Calculated properties

N on O's site with added H near the interface of amorphous SiO2 on amorphous InGaZnO4, 1.3 Å into the amorphous InGaZnO4 from interface 1
functional: r2SCAN meta-GGA
remark: one site in one model; includes a wider rearrangement of the stack; the passivant doesn't stay bonded at the defect; an unsure charge correction; not checked against measurements
binding energy E<sub>b</sub> referenced to an isolated H atom, positive for a bound state, with the defect charge unchanged at +3: 3.47 eV

amorphous In-Ga oxide (In:Ga = 2:1), O atom (bonded to 1 In and 2 Ga; 3.13 Å from the defect) at an O vacancy holding one H (charge +1; as H on metal; the missing O was bonded to 2 In and 1 Ga; nearest metals Ga at 1.9 Å, In at 2.1 Å, In at 2.4 Å, Ga at 3.0 Å and In at 3.1 Å)
functional: LAK on r2SCAN geometries
remark: such values missed their lab check; a learned potential made the glass
oxygen-17 quadrupolar coupling C_Q: 4.96 MHz

TiN in Fm-3m, in shear on (111) along [1-10], other stresses relaxed
functional: DFT (PBEsol)
true shear stress τ at γ = 1.4%: 3.18 GPa
true shear stress τ at γ = 3.5%: 7.81 GPa
true shear stress τ at γ = 7%: 15.0 GPa
true shear stress τ at γ = 10.5%: 21.6 GPa
true shear stress τ at γ = 14%: 27.3 GPa
true shear stress τ at γ = 17.5%: 31.8 GPa

bixbyite-phase In<sub>2</sub>O<sub>3</sub>(111) after hydroxylation, with 3.4 OH/nm² in bridging positions, surface O atom (bonded to In, and to W of the adsorbate; 0.6 Å above the adsorbate-free surface's top heavy atom) beside the adsorbed product of the step O-H* + WF6 → O-WF5* + HF, adsorption density 0.56 nm⁻²
functional: r2SCAN on r2SCAN+rVV10 geometries
remark: the product may have lower forms
Bader atomic charge q(O) in the electronic ground state: -0.98 e

the reaction Si3H8* → SiH3SiH2SiH2* + H* on Si-terminated NbSi2(10-12) precovered with 6.5 Br per nm², 1.53 nm² cell
functional: harmonic transition-state theory on RPBE//rev-vdW-DF2
remark: the surface itself rearranges; an adsorbed state may be short-lived; the layer rearranges into a higher form than its reference, and a lower one may exist; the barrier may be far too high, as the top wasn't joined to the reactant; getting through the layer probably has a higher barrier; no saddle, as the path falls straight to the products; the reactant is unbound in this method, so this means little
log10 k<sub>fwd</sub> (s⁻¹) at 200 °C: 1.1
log10 k<sub>fwd</sub> (s⁻¹) at 300 °C: 2.8
log10 k<sub>fwd</sub> (s⁻¹) at 400 °C: 4.1

Si<sub>2</sub>H<sub>6</sub>_ads → 2 SiH<sub>3</sub>_ads on HfSi(210) (Si termination, b < c < a)
functional: optB88-vdW//rev-vdW-DF2
remark: the same calculation in rev-vdW-DF2 missed its lab check; an adsorbate has partly split
E<sub>a</sub> from the adsorbed reactant: 0.57 eV

HfO<sub>2</sub> (Pbcn, SG 60) with lanthanum at 12.5% of cation sites, charge neutrality being kept by oxygen vacancies at 3.12% of oxygen sites, epitaxial constraint: polar phase (001), biaxial strain -2%, orientation of lowest energy for this phase, 1 SQS, Hf<sub>28</sub>La<sub>4</sub>O<sub>62</sub>
functional: r2SCAN+rVV10
cell volume per cation: 35.73 Å3
(σ<sub>xx</sub> + σ<sub>yy</sub>)/2 with z along the plane normal, tensile positive: -3.5 GPa

a-Si<sub>2</sub>N<sub>2</sub>O with coverages of 1.7 nm⁻² for NH<sub>2</sub>, 3.4 nm⁻² for OH and 3.4 nm⁻² for NH, etch step (*N)(*O)2Si(NH2) + H2O(g) → (*N)(*O)Si(NH2)(OH) + *OH (H2O breaking the Si-O back bond), at the Si atom initially bonded to two O (1.63, 1.64 Å) and two N (1.71, 1.72 Å), 1.63 Å bond cleaved, 1.18 nm² surface cell
functional: r2SCAN+rVV10
remark: its edge-sharing tetrahedra may be unusually reactive; one patch of a glass that a learned potential made; one site of one small amorphous model; the surface is metastable, as it has a lower form
ΔZPE of reaction, from isolated reactants to product: 0.10 eV

hexagonal La2O3 in P-3m1, Sb on La's site, net spin 1 μB at charge +1 and 0 μB at charge 0
functional: HSE06 hybrid DFT
remark: one charge is never the lowest (negative U); such barriers missed their lab check, and real ones can be far lower
classical thermal barrier for electron capture from the 1D configuration-coordinate model, starting charge state +1: 0.97 eV
Marcus-theory energy barrier to electron capture, initial charge +1: 1.07 eV

reaction Rh(C2H4)(Cp)* → Rh(C2H4)* + (Cp)* on Rh(100)
functional: harmonic transition-state theory on RPBE//rev-vdW-DF2
remark: the barrier may be far too high, as the path may not begin at the reactant's lowest pose
log₁₀(k_−1/s⁻¹), reverse step, per site with θ = 1 for each reacting adsorbate, T = 300 °C: 2.4

TiSi<sub>2</sub> in Cmcm, vacancy–nitrogen defect pair (Vac<sub>Si</sub>–N<sub>i</sub>), V_Si on 4c, nearest neighbor of the site Si at 2.38 Å
functional: RPBE
remark: not checked against measurements
relative formation energy of N (most stable site = 0) under extreme Ti-rich conditions, at which a native defect forms at no energy cost: 0.00 eV
relative formation energy of N (most stable site = 0) under extreme Si-rich conditions, at which a native defect forms at no energy cost: 1.34 eV
E<sub>f</sub> − E<sub>f</sub>,min for N sites at mid-range chemical potentials: 0.00 eV

gaseous CdBr, name: cadmium monobromide
functional: binary-encounter-Bethe (BEB) theory on G0W0 levels//ωB97X-D3(BJ)
remark: this method missed its lab check
peak value of the total electron ionisation cross-section Q<sub>ion</sub>: 9.52 Å²